Computed values

| Crystal | Space group | System | Functional | Remark | Specific surface energy [J m⁻²] | observed |
|---|---|---|---|---|---|---|
| Al2AsSb | R3m | (11-20) surface, film thickness 12.6 Å | SCAN | doubtful: it includes the strain energy of another functional's geometry | 0.69 | - |
| YAlN2 | R3m | (11-20) surface, film thickness 5.1 Å | DFT (PBEsol) | doubtful: it includes the strain energy of another functional's geometry | 1.19 | - |
| Zn3S2Se | P3m1 | (11-20) surface, film thickness 7.7 Å | PET-OMAD-S (machine-learned potential) | - | 0.44 | - |
| Fe | Im-3m | (001) surface, 13.8 Å film | WC | doubtful: it includes the strain energy of another functional's geometry | 3.11 | Fe (Im-3m): mean surface energy = 2.1 J/m² (generally measured just below the melting point) |